Calculated properties

amorphous Ge3N4 on Ge(001), slab 3 of 3 by r2SCAN+rVV10 (remark: not checked against measurements) -> out-of-plane electronic dielectric constant of the film 4.77
interface between Fe(110) and Y₂Si₂O₇(111) (thortveitite structure) by r2SCAN+rVV10 (remark: the interface didn't stay intact) -> vertical distance across the interface 1.25 Å
HfS₂ monolayer in contact with TaC(100) by r2SCAN+rVV10 -> W_ad (unrelaxed) 1.073 J/m², out-of-plane spacing between the 2D layer and the electrode 2.715 Å, contact work function 3.682 eV, vacuum level change (sheet-covered minus bare surface) 1.337 eV
C₄₉-TiSi₂/Cd₂SeTe(110) by r2SCAN meta-GGA -> interfacial energy σ 0.82 J/m²
P-62m TaN(10-11) on I4/mmm BaO2(001) by r2SCAN+rVV10 -> shortest interfacial contact distance 1.94 Å, dipole-induced potential shift at the interface -0.47 eV
Te_Si substitutional impurity at the NiSi₂(111)∥Si(111) interface, type-B orientation, impurity sheet density 1.95×10¹⁴ cm⁻² by HSE06 hybrid DFT (remark: an idealized interface; the same calculation in r2SCAN failed its lab check) -> E_seg (from bulk Si) -1.46 eV, E(solute at interface) − E(solute in bulk NiSi₂) -1.97 eV, partitioning energy (bulk NiSi₂ minus bulk Si) 0.51 eV, dopant-induced shift of the electron Schottky barrier -0.58 eV
film of tetragonal Ba₄As₂O(001) on cubic AlP(110) by r2SCAN+rVV10 -> work of separation 0.58 J/m², shortest interfacial contact distance 2.50 Å, dipole-induced potential shift at the interface -1.79 eV
film of monoclinic InGa₃N₄(010) [wurtzite (11-20)] on hexagonal K₃As(101̄0) by r2SCAN+rVV10 -> work of separation 1.00 J/m², shortest interfacial contact distance 2.64 Å, dipole-induced potential shift at the interface 1.88 eV
Te in place of Si at the interface of TiSi(001) on Si(111), 1.95×10¹⁴ per cm² by r2SCAN meta-GGA (remark: the contact is strongly strained; a lone dopant may differ; an idealized interface; this method failed its lab check) -> ΔE vs. main interface site (Si site, Si interior) 1.37 eV, energy for Si-site substitution in the sixth atomic plane of Si with respect to the main interfacial site 1.32 eV, energy at the substitutional site in the third Si atomic layer relative to the main interface site 0.95 eV, relative energy when substituting for Si in the first Si atomic layer (main interface site = 0) 0.08 eV, relative energy when substituting for Si in the first TiSi atomic layer (main interface site = 0) 0.00 eV, ΔE (substituting for Si in TiSi atomic layer 2, relative to the main interface site) 0.65 eV
a-AlGaO₃ on MoTe₂ monolayer by r2SCAN meta-GGA (remark: a learned potential made the glass; this method failed its lab check) -> gate dielectric density 3.887 g/cc, ε_inf (insulator) 2.937
Ti2AlC on InGaAs2(110) by r2SCAN meta-GGA -> interfacial energy σ -0.18 J/m²
P63/mmc Nd(0001) on I41/a BaMoO4(101) by r2SCAN+rVV10 (remark: this method failed a lab check: work of separation) -> work of separation 1.79 J/m²
film of rhombohedral YOF(0001) on orthorhombic GeSe(100) by r2SCAN+rVV10 -> work of separation 0.31 J/m², shortest interfacial contact distance 2.79 Å, dipole-induced potential shift at the interface 0.06 eV
I4/mmm MoSi2(101) on P63/mmc PdTe(10-10) by r2SCAN+rVV10 -> work of separation 1.85 J/m², shortest interfacial contact distance 2.35 Å, contact potential difference Φ(MoSi₂) − Φ(PdTe) 0.17 eV
film of orthorhombic NiSi(001) on C49 ZrSi₂(010) by r2SCAN+rVV10 -> work of separation 3.07 J/m², shortest interfacial contact distance 2.35 Å, contact potential difference Φ(NiSi) − Φ(ZrSi₂) 0.18 eV
a-ZrO₂/crystalline HfPb interface by r2SCAN with HSE06 band edges (remark: a learned potential made the glass; doubtful) -> φ_Bp 4.185 eV
Pt(111) on C(110) (diamond structure) by r2SCAN+rVV10 with HSE06 band edges -> φ_Bn 3.97 eV
film of orthorhombic LaYO₃(001) on SiC(110) [F4̄3m] by r2SCAN+rVV10 -> work of separation 2.42 J/m², shortest interfacial contact distance 1.66 Å, dipole-induced potential shift at the interface -2.28 eV
interface between Co(0001) and VB(111) (CrB structure) by r2SCAN+rVV10 -> vertical distance across the interface 1.60 Å
film of tetragonal Nb₃Si(100) on tetragonal Hf₃Si₂(100) by r2SCAN+rVV10 -> work of separation 4.03 J/m², shortest interfacial contact distance 2.54 Å, contact potential difference Φ(Nb₃Si) − Φ(Hf₃Si₂) 0.24 eV
film of rhombohedral Bi(011̄2) on trigonal Ag₂F(101̄0) by r2SCAN+rVV10 -> work of separation 0.91 J/m², shortest interfacial contact distance 2.71 Å, contact potential difference Φ(Bi) − Φ(Ag₂F) -0.98 eV
two-layer TaNiTe₂ by r2SCAN+rVV10 -> out-of-plane interlayer stiffness 61.9 GPa/nm, shear stiffness K_s 16.8 GPa/nm, vdW gap between facing atomic planes 2.697 Å
film of cubic Laves phase PrMg₂(111) on zircon GdVO₄(110) by r2SCAN+rVV10 (remark: this method failed a lab check: work of separation) -> work of separation 1.80 J/m²
film of orthorhombic antiperovskite Ba₃GeO(010) on bixbyite Lu₂O₃(100) by r2SCAN+rVV10 -> work of separation 2.03 J/m², shortest interfacial contact distance 2.12 Å, dipole-induced potential shift at the interface 0.68 eV